BaDy<sub>2</sub>CoO<sub>5</sub> (Immm, No. 71) | r2SCAN+U (remark: 4f levels left out; 4f moments left out) | pressure coefficient of the band gap dE_g/dP: -26.9 meV/GPa | computed volume deformation potential of the band gap a<sub>V</sub>: 3.90 eV | computed direct-gap volume deformation potential a<sub>V</sub>: 3.90 eV | volume scaling exponent of the magnetic moment: 0.06 | B: 145 GPa
Rb<sub>3</sub>RuOF<sub>5</sub> (I4mm, No. 107) | DFT (r2SCAN) | main component V<sub>zz</sub> of the EFG tensor at Ru: 6.44 ×10²¹ V/m² | (V<sub>xx</sub> − V<sub>yy</sub>)/V<sub>zz</sub> at the Ru site: 0.00 | magnitude of the Ru quadrupole coupling constant: 71.6 MHz | highest zero-field quadrupole resonance frequency of the Ru nuclei: 21.5 MHz | main component V<sub>zz</sub> of the EFG tensor at O: 4.18 ×10²¹ V/m² | (V<sub>xx</sub> − V<sub>yy</sub>)/V<sub>zz</sub> at the O site: 0.00
SrAu<sub>2</sub>Se<sub>2</sub> (I4<sub>1</sub>/amd, No. 141) | r2SCAN + SOC | SOC-induced valence-band spin splitting: 0.00 meV | valence-band spin-splitting coefficient α: 0.00 eV Å | conduction band spin-splitting energy: 0.00 meV | conduction-band spin-splitting coefficient α: 0.00 eV Å
Hf<sub>3</sub>CoTe (P2<sub>1</sub>/m, No. 11) | DFT (r2SCAN) | lightness (L*): 76 | a* (CIELAB colour): 0.00 | b*: 1 | metric chroma C*<sub>ab</sub>: 1